First-principles data

Al(Me-amd)(CH3)2 adsorbed on Ru(10-15) (Me-amd: N,N'-dimethylacetamidinate) was studied in rev-vdW-DF2 (remark: some starts fell apart, so it may be short-lived), where its shortest interfacial Al–Ru bond, adsorbate Al to surface Ru equals 2.50 Å, its shortest interfacial C–Ru bond, adsorbate C to surface Ru equals 2.35 Å, its shortest interfacial N–Ru bond, adsorbate N to surface Ru equals 2.06 Å, its r_max(Al–C), adsorbate-internal bonds equals 2.10 Å, its d(Al–N) in the adsorbate equals 2.04 Å and its r_max(C–N), adsorbate-internal bonds equals 1.48 Å. Within rev-vdW-DF2, AlCl3 adsorbate on a clean RuAl(110) substrate (undissociated, 1.00 molecules/nm²) (remark: at best metastable, as a reacted form is lower in r2SCAN+rVV10) is found to have a closest bonding distance of adsorbate Al to surface Ru of 2.61 Å.